Calculated properties

Compound; Space group; Functional; ⟨q_Bader⟩(Hf) [e]; ⟨q_Bader⟩(Co) [e]; ⟨q_Bader⟩(Ir) [e]
IrCo₃Hf₄; No. 166; r2SCAN; 1.49; -1.17; -2.44